DFT results

AgHg2InTe2Se2 [Fmm2] was studied in DFT-HSE06, where its energy of mixing from AgHg2InSe4 and AgHg2InTe4 in the I-42m structure equals 11.71 meV/atom.
Within r²SCAN+SOC, monoclinic Y2Zn3Al [Cm] is found to have a density of states within about 0.2 eV of the Fermi level of 0.482 states/eV per atom.